Computed values

r²SCAN run on MgSnO2 (P4mm) (remark: doubtful: it includes the strain energy of another functional's geometry) finished: E_form = -1.9 eV per atom
r2SCAN+rVV10 run on Ni₄AlSi (nickel aluminum silicide) (P6̄m2) (remark: doubtful: it includes the strain energy of another functional's geometry) finished: E_form = -0.5 eV per atom
MACE-MPA-0 (machine-learned potential) run on CsLiO (cesium lithium oxide) (P6₃/mmc) finished: E_form = -1.3 eV per atom
HSE06@PBE run on CsCl-type CsI (Pm-3m) finished: calculated smallest valence-to-conduction band gap at the same k-point = 4.668 eV [observed: band gap = 6.37 eV]
PET-OMAD-S (machine-learned potential) run on Li₂TaNbO₆ (lithium tantalum niobium oxide) (R3) finished: volume per atom = 11 Å^3/atom
GFN1-xTB (tight binding) run on ordered Si₀.₅Sn₀.₅ (P3̄m1) finished: volume per atom = 26 Å^3/atom
PBE+D3(BJ) run on MoWSe₂Te₂ (P3m1), at 0.5 GPa finished: ΔV/V0 = -0.962 %
WC run on NbTa₃N₄O₄ (Cm) (remark: doubtful) finished: conduction-band effective mass = 1.25 m₀
SevenNet-0 (machine-learned potential) run on In₄GaAs₂Bi₃ (I4̄m2), on the lattice of In4GaAs2Sb3 (remark: without LO-TO splitting) finished: highest Γ-point phonon frequency = 206 1/cm
MACE-MPA-0 (machine-learned potential) run on MgZn₂O₃ (magnesium zinc oxide) (Cm), +3.6% biaxial strain in the (100) plane, other dimensions held finished: energy relative to the unstrained structure = 25.27 meV per atom, mean biaxial stress (tension positive) = 8.314 GPa
SevenNet-l3i5 (machine-learned potential) run on HgTlPt₂Mg₂Si₂ (P3m1), +2.4% biaxial strain in the (0001) plane, other dimensions held finished: energy relative to the unstrained structure = 12.48 meV per atom, mean biaxial stress (tension positive) = 3.783 GPa
PBE run on TiBaO₂S (Pmm2), -2.4% biaxial strain in the (010) plane finished: volume per atom = 18 Å^3/atom
PBE run on LiPtCdGa (F-43m) finished: lowest ω_opt(Γ) (< 0 if imaginary) = 112.3 1/cm
rev-vdW-DF2 run on Ga₂In₂Sb₃As (R3m) finished: volume per atom = 32 Å^3/atom
r²SCAN run on hcp Mg (P63/mmc) finished: mean density of states in a window of roughly ±0.2 eV centred on EF = 0.370 states/eV per atom, avg. Fermi velocity vF = 10.01 10⁵ m/s
PBE run on BiSbSe₂Te, 2D slab finished: unit cell dimension a = 4.210 Å, mean NN distance = 2.925 Å, vertical height h between the lowest and highest atoms = 7.247 Å
PBE run on SiGe (C2/c), at 1.5 GPa finished: calculated smallest valence-to-conduction band gap at the same k-point = 0.705 eV
r²SCAN run on K₂Bi₄S₇ (potassium bismuth sulfide) (C2/c) finished: mean first-shell distance at the Bi site = 2.657 Å
WC run on ordered In₀.₅Sc₀.₅N (P3m1), on the lattice of InGaN2 finished: calculated VBM–CBM gap = 0.6 eV
vdW-DF-cx run on Mo₃TaS₇Te (Cm) finished: E_form = -1.1 eV per atom
PBEsol run on L11 CuNi (R3̄m), at 3 GPa finished: avg. Fermi velocity vF = 3.559 10⁵ m/s, largest local spin magnetic moment μ_spin = 0.089 Bohr magnetons
r2SCAN+rVV10 run on intermetallic KFe₂Hg₉ (P6/mmm) finished: mean density of states in a window of roughly ±0.4 eV centred on EF = 0.518 states/eV per atom, spin polarization P close to the Fermi level = -35.82 %, largest local spin magnetic moment μ_spin = 3.025 Bohr magnetons
PBE run on GeSi₂N₄ (R3m) finished: unit cell dimension a = 5.620 Å, lattice parameter c = 13.84 Å, mass density = 4.864 g/cm3, mean NN distance = 1.859 Å, shortest Si–neighbor distance in the first coordination shell = 1.806 Å, longest Si–neighbour distance in the first coordination sphere = 1.944 Å
PBE0@PBE run on ordered Ge₀.₅Si₀.₅O₂ (P2₁/c) finished: calculated VBM–CBM gap = 5.7 eV
MACE-MPA-0 (machine-learned potential) run on Cs₄CaPb₃Br₁₂ (cesium calcium lead bromide) (Im3̄m) finished: lowest ω_opt(Γ) (< 0 if imaginary) = -28.72 1/cm
PBE run on carborundum (SiC) (P6₃/mmc), -2% uniaxial strain along [11-20] finished: calculated VBM–CBM gap = 0.0 eV [observed: unstrained SiC (6H, P63mc): band gap = 2.9 eV]
PBE run on InAlPAs (R3m), +0.8% biaxial strain in the (11-20) plane finished: hole eff. mass (directional harmonic avg.) = 0.165 m₀, energy relative to the unstrained structure = 1.268 meV per atom, mean biaxial stress (tension positive) = 1.028 GPa
PBE run on Fe₅CuSe₆ (iron copper selenide) (R3̄), on the lattice of Mn5CuSe6 finished: total magnetic moment per atom = 1.3 Bohr magnetons per atom
PBEsol run on LiLaSb2O7 (I-4m2), -4.5% biaxial strain in the (001) plane finished: hole eff. mass (directional harmonic avg.) = 1.662 m₀
PBEsol run on LiAgH₂ (lithium silver hydride) (R3̄m) finished: compression modulus = 40 GPa
LDA run on GaBNP (P3m1) finished: E_form = -0.5 eV per atom
PBEsol run on rhombohedral lithium metaniobate (R3c), -1.5% biaxial strain in the (11-20) plane finished: perpendicular strain ε⊥ along the (112̄0) normal = 1.002 %